Calculated properties

crystal & system & functional & result \\
\hline
AlN (aluminium nitride) & zirconium-on-aluminum substitution paired with a silicon-on-aluminum substitution, charge 0, spin 1, about C1 symmetry & DD-PBE0 on HSE06 geometries & summed spin population Σρ(Al) 0.43 electrons; summed spin population Σρ(N) 0.49 electrons; summed spin population Σρ(Si) 0.03 electrons; summed spin population Σρ(Zr) 1.06 electrons \\
alpha-aluminium oxide & rhodium-on-aluminum substitution, charge -2, spin 1, about C3 symmetry & r²SCAN on HSE06 geometries & summed spin population Σρ(Al) 0.00 electrons; summed spin population Σρ(O) 0.39 electrons; summed spin population Σρ(Rh) 1.60 electrons \\